| crystal | system | functional | remark | ⟨d⟩ of the stretching bonds [Å] |
|---|---|---|---|---|
| β-Si₃N₄(0001) with NH₂ and NH coverages of 6.0 and 6.0 nm⁻² | band of the symmetric N-H stretch of NH2 bonded to Si (one mode per cell) at the reacting site before the step N-H* + N-HfCl3* → (N)2HfCl2* + HCl (earlier: HfCl4 binds at N-H and loses Cl as HCl), A_cell = 1.5 nm² | rev-vdW-DF2 | - | 1.018 |
| α-cristobalite SiO₂(101) surface with 4.9 single silanol groups per nm² | band of the O-H stretch of weakly hydrogen-bonded OH bonded to Si (the higher in wavenumber of 2 such; one mode per cell) at the reacting site before the step O-HfBr3* + NH3 → O-HfBr2(NH2)* + HBr (earlier: HfBr4 binds at O-H and loses Br as HBr), A_cell = 1.6 nm² | rev-vdW-DF2 | - | 0.974 |
| Si(001)-2×1 with the top layer replaced by Ge, clean elsewhere | band of the antisymmetric Si-H stretch of SiH2 bonded to two Ge (one mode per cell) at the reacting site before the step SiH2* → SiH* + H* (bridging neighbouring atoms of two dimers in one row (Ge and Ge)), A_cell = 2.4 nm² | rev-vdW-DF2 | - | 1.504 |
| bare (101̄0) surface of AlN | band of the Al-O stretch of O bonded to Al and Mo (mixed with the Mo-O stretch of O bonded to Al and Mo; one mode per cell) at the reacting site after the step MoO2Cl2 → MoO2Cl* + Cl*, A_cell = 0.9 nm² | rev-vdW-DF2 | the product may have lower forms | 1.772 |